{"formula": "Cu2 Ga1 La1 Sn1", "sg": "P4/nmm", "case": "neutral Cu-on-La antisite defect, 30-atom cell, μ_i = μ_i(pure element)", "xc": "r2SCAN", "formation energy [eV]": 4.18}
{"formula": "LaHfP2", "sg": "R-3m", "case": "neutral P vacancy, 28-atom cell, from the pure elements", "xc": "r2SCAN", "formation energy [eV]": 3.73}
{"formula": "Cu6 Ge1 Zn5", "sg": "P2/m", "case": "neutral Cu vacancy defect (next to 4 Cu, 2 Ge and 6 Zn), 24-atom cell, μ_i = μ_i(pure element)", "xc": "HSE06", "remark": "doubtful: it includes the strain energy of another functional's geometry", "formation energy [eV]": 0.39}
{"formula": "Cs1 F6 Hg1 Sc1", "sg": "P312", "case": "neutral interstitial Ne, 27-atom cell, μ_i = μ_i(pure element)", "xc": "LDA", "remark": "doubtful: it includes the strain energy of another functional's geometry", "formation energy [eV]": -0.05}
{"formula": "AgAl2Te4", "sg": "P-42m", "case": "neutral Te interstitial, 28-atom cell, from the pure elements", "xc": "r2SCAN", "formation energy [eV]": 0.80}
{"formula": "Co5 Fe3", "sg": "R-3m", "case": "neutral Fe vacancy defect (site 2 of 2), 32-atom cell, Fe-rich growth conditions", "xc": "PBEsol", "formation energy [eV]": 1.74}
{"formula": "Hf5 S5 Se3 Te2", "sg": "Cm", "case": "neutral S vacancy defect (site 3 of 5), 30-atom cell, μ_i = μ_i(pure element)", "xc": "optB88-vdW", "remark": "doubtful: it includes the strain energy of another functional's geometry", "formation energy [eV]": 4.60}
{"formula": "Mg2 Pb2 S3 Se1", "sg": "Pm", "case": "neutral interstitial Cu, 32-atom cell, μ_i = μ_i(pure element)", "xc": "HSE06", "remark": "doubtful: it includes the strain energy of another functional's geometry", "formation energy [eV]": 1.82}
{"formula": "TaRhCoZn", "sg": "I-4m2", "case": "neutral Co-on-Rh antisite, 32-atom cell, from the pure elements", "xc": "PBEsol", "formation energy [eV]": 0.65}
{"formula": "Cu4 Ni3", "sg": "I4/mmm", "case": "neutral interstitial H, 35-atom cell, Cu-rich growth conditions", "xc": "SevenNet-l3i5 (machine-learned potential)", "formation energy [eV]": 0.33}
{"formula": "Ni1 Pd3 Si4", "sg": "Pm", "case": "neutral Ni-on-Pd antisite defect (site 3 of 3), 32-atom cell, μ_i = μ_i(pure element)", "xc": "PET-OMat-S (machine-learned potential)", "formation energy [eV]": 0.22}
{"formula": "Mo2 S5 Te3 V2", "sg": "P3m1", "case": "neutral vanadium-on-Mo antisite defect (next to 6 Te), 36-atom cell, μ_i = μ_i(pure element)", "xc": "r²SCAN+rVV10", "formation energy [eV]": 0.01}
{"formula": "Al3 Co3 Ti1 W1", "sg": "P-4m2", "case": "neutral W-on-Co antisite defect (next to 4 Al, 4 Co and 4 W), 32-atom cell, μ_i = μ_i(pure element)", "xc": "HSE06", "remark": "doubtful: it includes the strain energy of another functional's geometry", "formation energy [eV]": 1.09}
{"formula": "Sc2GeO5", "sg": "C2/c", "case": "neutral Sc vacancy (site 3 of 3), 48-atom cell, from the pure elements", "xc": "OFR2", "remark": "doubtful: it includes the strain energy of another functional's geometry", "formation energy [eV]": 14.72}
{"formula": "Ge4 Ni3 Pt1 Ru3", "sg": "P3m1", "case": "neutral Ni vacancy defect (site 3 of 3), 33-atom cell, μ_i = μ_i(pure element)", "xc": "BEEF-vdW", "remark": "doubtful: it includes the strain energy of another functional's geometry", "formation energy [eV]": 0.08}
{"formula": "ordered Ge0.3125Si0.6875", "sg": "Cm", "case": "neutral Ge vacancy defect (site 4 of 5), 32-atom cell, Ge-rich growth conditions", "xc": "r2SCAN", "remark": "doubtful: a label or description may not fit the structure that was computed", "formation energy [eV]": 3.09}
{"formula": "As1 Ni1 Zn1", "sg": "P4/nmm", "case": "neutral Zn-on-Ni antisite defect, 24-atom cell, μ_i = μ_i(pure element)", "xc": "PET-OMat-S (machine-learned potential)", "formation energy [eV]": 0.98}
{"formula": "Hf1 Pb1 Se4 Tl2", "sg": "C2/c", "case": "neutral Pb-on-Tl antisite defect, 32-atom cell, μ_i = μ_i(pure element)", "xc": "SevenNet-l3i5 (machine-learned potential)", "formation energy [eV]": 0.21}
{"formula": "In1 O6 Sb1 Sr2", "sg": "C2/m", "case": "neutral O vacancy defect (4-fold site), 30-atom cell, μ_i = μ_i(pure element)", "xc": "HSE06", "remark": "doubtful: it includes the strain energy of another functional's geometry", "formation energy [eV]": 3.90}
{"formula": "Co2 Ni1 Pt1", "sg": "P4/mmm", "case": "neutral Pt vacancy defect, 32-atom cell, μ_i = μ_i(pure element)", "xc": "PBEsol", "formation energy [eV]": 2.56}
{"formula": "Y2Rh3Cu", "sg": "R-3m", "case": "neutral Cu vacancy, 24-atom cell, from the pure elements", "xc": "PBEsol", "formation energy [eV]": 2.03}
{"formula": "Mo3 S3 Se2 Te1", "sg": "P1", "case": "neutral interstitial O, 36-atom cell, μ_i = μ_i(pure element)", "xc": "HSE06+D3(BJ)", "remark": "doubtful: it includes the strain energy of another functional's geometry", "formation energy [eV]": 1.31}
{"formula": "Hf2TiSnS8", "sg": "P3m1", "case": "neutral Ti-on-Hf antisite (site 1 of 2), 36-atom cell, from the pure elements", "xc": "LDA", "remark": "doubtful: it includes the strain energy of another functional's geometry", "formation energy [eV]": 0.98}
{"formula": "In1 Ni2 Pd1 Sb1", "sg": "P3m1", "case": "neutral Ni-on-Pd antisite defect, 30-atom cell, μ_i = μ_i(pure element)", "xc": "r²SCAN+rVV10", "formation energy [eV]": 0.74}